At the MACE-MPA-0 (machine-learned potential) level, the neutral V_N defect in Al2Hf6N in Fm-3m (36-atom cell, from the pure elements) shows an E_form of 3.27 eV.

According to r2SCAN, the neutral V_Sb defect in a sheet of Sb2Te5 (35-atom cell, Sb-rich) (remark: doubtful: it includes the strain energy of another functional's geometry) has an E_form of 1.31 eV.

According to r²SCAN+SOC, a neutral Te vacancy (site 2 of 2) in Zn4SSeTe2 in R3m (32-atom cell, from the pure elements) (remark: doubtful: it includes the strain energy of another functional's geometry) has an E_form of 3.45 eV.

At the PBEsol level, a neutral Pd-on-Zn antisite in MgPd2Zn in I4/mmm (32-atom cell, from the pure elements) shows an E_form of 0.56 eV.

At the PBEsol level, the neutral V_Zn defect (8-fold site) in Zn4YSr3 in P4/mmm (32-atom cell, from the pure elements) shows an E_form of 0.51 eV.

According to HSE06, the neutral V_Al defect (site 4 of 6) in Al6Ni3NbTa2 in Cm (36-atom cell, from the pure elements) (remark: doubtful: it includes the strain energy of another functional's geometry) has an E_form of 2.88 eV.

At the PBEsol level, the neutral S_Te defect in ordered CdS0.5Se0.25Te0.25 in Amm2 (32-atom cell, from the pure elements) shows an E_form of -0.66 eV.

According to r²SCAN+rVV10, the neutral V_Rh defect in RhCr2N in P-6m2 (36-atom cell, from the pure elements) has an E_form of 3.36 eV.

According to r2SCAN, the neutral C_i defect in Pt8LaSr3 in Cm (36-atom cell, from the pure elements) has an E_form of 1.83 eV.

At the PBEsol level, the neutral V_O defect (next to 1 Hf and 2 Ti) in ordered Hf0.5Ti0.5O2 in Pnc2 (24-atom cell, from the pure elements) shows an E_form of 6.04 eV.

At the r2SCAN level, the neutral V_O defect (4-fold site) in Sc2SiO5 (scandium oxyorthosilicate) in I4_1/amd (32-atom cell, from the pure elements) shows an E_form of 7.34 eV.

According to r²SCAN+D3(BJ)-ATM, a neutral Ba vacancy in BaSr2Zn in C2/m (32-atom cell, from the pure elements) has an E_form of 1.75 eV.

At the MACE-MPA-0 (machine-learned potential) level, the neutral V_Np defect in CuNpPO in P4/nmm (32-atom cell, from the pure elements) shows an E_form of 4.72 eV.

At the MS1 level, the neutral Ni_Zn defect (next to 1 Ni, 2 Y and 9 Zn) in Zn11NiY in P-1 (26-atom cell, from the pure elements) (remark: doubtful: it includes the strain energy of another functional's geometry) shows an E_form of -0.02 eV.

At the HSE06 level, the neutral V_Sr defect in CdPbSrO2Cl2 in Cm (28-atom cell, from the pure elements) (remark: doubtful: it includes the strain energy of another functional's geometry) shows an E_form of 8.68 eV.

According to r2SCAN, the neutral V_O defect (2-fold site) in ZnTiO3 (zinc metatitanate) in P-1 (30-atom cell, from the pure elements) (remark: doubtful: a label or description may not fit the structure that was computed) has an E_form of 4.76 eV.

According to PBEsol, the neutral V_Te defect (next to 1 Cd and 3 Mg) in ordered Mg0.4Cd0.6S0.6Te0.4 in Cm (30-atom cell, from the pure elements) has an E_form of 2.73 eV.

According to r²SCAN+rVV10, the neutral V_Sr defect in CoRhSr2Si2 in P-4m2 (24-atom cell, from the pure elements) has an E_form of 2.75 eV.

According to r2SCAN, the neutral V_Te defect (site 3 of 3) in AlAg2Te3 in Cc (36-atom cell, from the pure elements) (remark: doubtful: it includes the strain energy of another functional's geometry) has an E_form of 1.56 eV.

At the PBEsol+D3(BJ) level, the neutral V_Sb defect (site 2 of 2) in Ga6P3AsSb2 in P3m1 (36-atom cell, from the pure elements) (remark: doubtful: it includes the strain energy of another functional's geometry) shows an E_form of 2.03 eV.

At the r2SCAN level, the neutral V_Sc defect in InPt2Sc2 in P4/mbm (30-atom cell, from the pure elements) shows an E_form of 3.59 eV.

According to PBEsol, the neutral Ge_Si defect (site 2 of 3) in ordered Sn0.375Ge0.4375Si0.1875 in Pm (32-atom cell, from the pure elements) has an E_form of -0.13 eV.

At the HSE06 level, the neutral V_Ru defect in RuNbGe in P-6m2 (36-atom cell, from the pure elements) (remark: doubtful: it includes the strain energy of another functional's geometry) shows an E_form of 2.82 eV.

At the PBEsol level, the neutral V_Sn defect in Si4C3Sn in R3m (32-atom cell, from the pure elements) shows an E_form of 3.28 eV.